DFT results

dielectric-dependent range-separated hybrid r²SCAN run on substitutional CN on the Se site in a freestanding 2H-WSe2 monolayer finished: thermodynamically stable charge state with the Fermi level at mid-gap = 0.00 e, largest stable q (signed) = 1 e, minimum stable charge state = -1 e
rev-vdW-DF2 run on N_ad on free-standing ML InSe finished: thermodynamically stable charge state with the Fermi level at mid-gap = 0.00 e
HSE06 run on Te-for-Se substitution in a freestanding 2H-phase MoSe2 monolayer finished: thermodynamically stable charge state with the Fermi level at mid-gap = 0.00 e, sole stable charge state = 0.00 e
HSE06 run on Mo_S in free-standing monolayer 2H-MoS2 under 2% biaxial compressive strain finished: thermodynamically stable charge state with the Fermi level at mid-gap = 0.00 e, largest stable q (signed) = 1 e, minimum stable charge state = -1 e